DFT results

formula; symmetry; case; functional; remark; isotropic hyperfine coupling constant of ¹⁷⁷Hf [MHz]; ¹⁷⁷Hf dipolar HFC A_dip (A∥ = A_iso + 2A_dip) [MHz]
HfO2 (hafnium oxide); Pca21; tantalum on the hafnium site, charge 0, spin 1/2, about C1 symmetry, nucleus: Hf with 7 O at 2.04 to 2.23 Å, 3.5 Å from the atom with the most spin; HSE06 hybrid DFT; "hardly checked against measurements for such a metal; the electron may be partly the host's own; the isotropic part lacks core polarization"; 7.95; 0.27